Si30B8O72 model of borosilicate glass with four B for every 15 Si, one triplet O2 molecule, at one cell's lowest site, centred 3.15 Å from the nearest atom of the undisturbed glass, closest contact O to O 3.07 Å, at rest; r2SCAN+rVV10 (remark: the glass is a bond-switching model; the search can miss sites where the gas takes an electron or reacts); maximum guest harmonic frequency in the frozen-host approximation: 1640 cm^-1; ω_harm of the guest (2nd highest mode, fixed host): 90 cm^-1; 3rd highest harmonic normal-mode frequency of the gas species with the glass network fixed: 90 cm^-1; 4th highest harmonic frequency of the guest (host atoms fixed): 70 cm^-1; 5th highest harmonic frequency of the guest (host atoms fixed): 70 cm^-1; 6th highest harmonic frequency of the guest (host atoms fixed): 30 cm^-1
monoclinic ZrO2 (P21/c), Y-Nb pair (Y_Zr–Nb_Zr), charge -1, spin 1/2, about C1 symmetry, nucleus: O with 1 Nb at 2.01 Å, 1 Zr at 2.02 Å and 1 Y at 2.19 Å, 2.01 Å from the atom with the most spin; PBEsol on HSE06 geometries; Fermi contact hyperfine coupling a_iso of ¹⁷O: 2.04 MHz; electron–nuclear dipolar coupling constant T for ¹⁷O (A∥ = A_iso + 2T): -1.63 MHz; ¹⁷O nuclear quadrupole coupling e²Qq/h: 1.61 MHz; Voronoi spin population of the atom: 0.011 electrons
polar Pca2₁ HfO2 with cation-site Gd and anion-site F fractions of 6.25% and 3.12% respectively, stress-free, one quasi-random Hf30Gd2O62F2 cell, uniform polarization reversal through the tetragonal structure; HSE06 on r2SCAN+rVV10 geometries (remark: not checked against measurements; the tetragonal structure is distorted); ferroelectric switching energy barrier: 68.6 meV per formula unit
(0001)-oriented α-Al2O3 with its surface hydroxylated to 15.3 bridging OH per nm², Al atom (in AlHO; bonded to O, and to 3 O of the surface) of the adsorbed product of the step (O)2AlMe* + H2O → (O)2Al(OH)* + CH4 (earlier: AlMe3 monomer binds at O-H and loses Me as CH4, then the grafted group loses Me as CH4 to another O-H), coverage 0.73 per nm²; PBEsol ΔSCF on r2SCAN+rVV10 geometries (remark: its lab check passed, but had no case like this; the product may have lower forms); aluminum 2p3/2 core-electron binding energy shift (ΔCEBE) from the same level in the substrate: 0.19 eV
reaction Ni(CH2CHCH2)(Cp)* → Ni(CH2CHCH)(Cp)* + H* on Al/Ni-terminated NiAl(110) precovered with 3.0 (Cp) per nm², 1.64 nm² cell; harmonic transition-state theory on rev-vdW-DF2 (remark: this method missed its lab check on clean surfaces' barriers; the barrier may be too high, as the path starts above the reactants' lowest state; may be too fast, as any rise to the separated fragments isn't counted); log10 of the forward rate constant in s⁻¹ at 200 °C: -4.0; log10 of the forward rate constant in s⁻¹ at 300 °C: -1.2; log10 of the forward rate constant in s⁻¹ at 400 °C: 0.8; log10 of the unblocked reaction probability per gas-surface encounter at 300 °C (no blocking by the layer): -14.1
a shorted capacitor of polar (Pca21) Hf0.5Zr0.5O2 (001) between Ti-ended TiN(111) electrodes, 8 cation planes thick, ordered alloy, rock-salt TiN strained to fit the film, abrupt single-domain model, polarization counted from cubic fluorite, polarized from bottom to top, with one added H atom between cation planes 6 and 7 from the bottom, one per 79 Å², neutral cell; r2SCAN+rVV10 (remark: not checked against measurements; the film became distorted at an interface); uncorrected E_form of the added H (reference H2, 0 K): -0.26 eV; ΔNe (Bader, defect to bottom electrode's own atoms): -0.02; number of electrons accepted from the defect by the atoms of the top electrode itself, from Bader charge analysis: 0.10; Bader charge of the added H: -0.55 e
glassy Zn2SiO4, reaction Si-O + NH3 → Si-NH2 + H-O of one molecule with one Si-O bond, lowest found in a search over such bonds; rev-vdW-DF2 on r2SCAN+rVV10 geometries (remark: barely checked against measurements; a learned potential made the glass; probably about 0.2 eV too low, to judge by coupled cluster on molecules; the search is unsure in glasses with a metal; includes a lasting rearrangement of the glass); reaction barrier measured from the free molecule and the empty glass: 0.46 eV
C-type Y2O3, Hf-Al pair (Hf_Y–Al_Y), charge 0, spin 1/2, on the Y site with 6 O at a mean 2.28 Å and the Y site with 6 O at a mean 2.28 Å, about C1 symmetry, nucleus: Al with 4 O at 1.81 to 1.88 Å, part of the defect, 3.37 Å from the atom with the most spin; PBEsol on HSE06 geometries; ²⁷Al nuclear quadrupole coupling constant (NQCC): 13.6 MHz; Voronoi spin population of the atom: 0.005 electrons
H2 adsorbed on Ni-terminated δ-Ni2Si(100) (axes b < a < c) precovered with 13.4 Si per nm², 1.05 nm² cell; rev-vdW-DF2; Bader charge on the adsorbate (net): -0.01 e; adsorption-induced work function shift Δφ: -0.02 eV; ω_max of the adsorbate (harmonic): 4250 cm^-1
O adatom on bare RuAl(110); transition-state theory on RPBE with rev-vdW-DF2's prefactor (remark: the same calculation in r2SCAN+rVV10 missed its lab check on barriers); adatom hop rate per path along the easy diffusion direction at 25 °C: 430 s⁻¹; adatom hop rate per path along the easy diffusion direction at 100 °C: 51000 s⁻¹; adatom hop rate per path along the easy diffusion direction at 250 °C: 1.2e+07 s⁻¹; adatom hop rate per path along the easy diffusion direction at 400 °C: 2.4e+08 s⁻¹
the reaction Al(CH3)3* → Al(CH3)2* + CH3* on Al/Sc-terminated Al3Sc(111) precovered with 2.5 (MeCp) per nm², 2.03 nm² cell; optB88-vdW//rev-vdW-DF2 (remark: the same calculation in rev-vdW-DF2 missed its lab check on clean surfaces' barriers; the surface itself rearranges; the layer rearranges into a higher form than its reference, and a lower one may exist; may include a further rebuilding of the surface; it binds differently on the clean surface; the clean surface's cell may differ in width); ETS(covered) − ETS(clean), both relative to the gas phase: 0.62 eV
pristine rhodium (111) substrate, Cl atom (in Cl3Si; bonded to Si, and to Rh of the surface; one of 2 alike) of the adsorbed product of the step SiCl4 → SiCl3* + Cl*, coverage 1.01 per nm²; r2SCAN+rVV10 (remark: the product may have lower forms); Cl-Si bond distance: 2.15 Å; Cl–Rh(surf) bond length: 2.52 Å; Δz above the uppermost heavy atom of the adsorbate-free surface: 2.6 Å
(0001)-oriented SiC (4H polytype) with one OH bonded to each uppermost silicon atom, band of the Si-O stretch of OH bonded to Si (mixed with the bend of OH bonded to Si; motion of the slab's own bonds; 9 modes per cell) at the reacting site after the step O-H* + HfCl4 → O-HfCl3* + HCl, 1.0 nm² cell; PBEsol (remark: not checked against measurements; an idealized termination; the product may have lower forms; rough, from few k-points); IIR per cell (in-plane, x + y): 360 km/mol
atomic F on ferromagnetic Co(0001) facets, 2.1 F atoms/nm², most stable site; rev-vdW-DF2; Δz of F from the topmost clean-surface atoms (positive outward): 1.49 Å; distance between F and the closest Co atom: 2.06 Å; net Bader charge of F: -0.67 e; slab magnetic moment change: 0.5 Bohr magnetons
IrCl(CO)3* dissociation into IrCl(CO)2* and CO* on Ir(111) with 3.9 preadsorbed C2H5 per nm², 1.03 nm² cell; harmonic transition-state theory on RPBE//rev-vdW-DF2 (remark: the layer rearranges into a higher form than its reference, and a lower one may exist; an adsorbed state may be short-lived; it may split as it lands; may be too fast, as any rise to the separated fragments isn't counted; the reactant is unbound in this method, so this means little); log10 of the forward rate constant in s⁻¹ at 200 °C: 7.7; log10 of the forward rate constant in s⁻¹ at 300 °C: 8.6; log10 of the forward rate constant in s⁻¹ at 400 °C: 9.1
gaseous B(vinyl)2, name: divinylboron; binary-encounter-Bethe (BEB) theory on G0W0 levels//ωB97X-D3(BJ) (remark: not checked against measurements); total electron ionization cross section at 50 eV: 12.6 Å²; total electron ionization cross section at 70 eV: 13.1 Å²; total electron ionization cross section at 100 eV: 12.5 Å²; total electron ionization cross section at 200 eV: 9.64 Å²; total electron ionization cross section at 500 eV: 5.55 Å²; total electron ionization cross section at 1000 eV: 3.34 Å²